Computed values

compound & system & theory & remark & result \\
\hline
4H-carborundum & oxygen at the carbon position, 4H polytype, hexagonal (h) C site, charge +2, no free-carrier scattering, 1e20 defects/cm³ & HSE06 (partly with r2SCAN force constants) + T-matrix and Boltzmann transport & the same calculation in r2SCAN missed its lab check on dopants that give free carriers; the defect's scattering is probably a little low & mean phonon-defect scattering rate τ⁻¹ at 2 THz from the force-constant perturbation VK alone 0.15 ns⁻¹; mean phonon-defect scattering rate τ⁻¹ at 3 THz from the force-constant perturbation VK alone 1.0 ns⁻¹; mean phonon-defect scattering rate τ⁻¹ at 4 THz from the force-constant perturbation VK alone 5.2 ns⁻¹; mean phonon-defect scattering rate τ⁻¹ at 6 THz from the force-constant perturbation VK alone 190 ns⁻¹; mean phonon-defect scattering rate τ⁻¹ at 8 THz from the force-constant perturbation VK alone 65 ns⁻¹; mean phonon-defect scattering rate τ⁻¹ at 12 THz from the force-constant perturbation VK alone 94 ns⁻¹ \\
hydroxylated m-ZrO₂(-111) with 4.5 bridging OH/nm² & MoCl5 adsorbed on a full inhibitor layer of aniline (bound by aniline + OH* → C6H6N* + H2O; 2.3 per nm²), 1.33 nm² cell, gas at 10 Pa & transition-state theory on optB88-vdW//r2SCAN+rVV10 & not checked against measurements; with estimated vibrations & base-10 logarithm of the equilibrium fractional coverage of the intact adsorbate at 400 °C, without reactions -0.3 \\
an isolated pair of neutral Al and Tl atoms & lowest electronic state found, relative to the separate atoms & scalar-relativistic PBE0 & not checked against measurements & interatomic potential at 0.25 Å 9874.4 eV; interatomic potential at 0.3 Å 6342.3 eV; interatomic potential at 0.35 Å 4280.1 eV; interatomic potential at 0.4 Å 2991.7 eV; interatomic potential at 0.45 Å 2136.1 eV; interatomic potential at 0.5 Å 1552.5 eV \\
gas-phase electron-impact dissociative ionization e + SnBr₄ → SnBr₃⁺ + Br + 2e & - & PBE0-D3(BJ)//ωB97X-D3(BJ) & not checked against measurements & thermodynamic energy threshold E_thr at 0 K 11.17 eV \\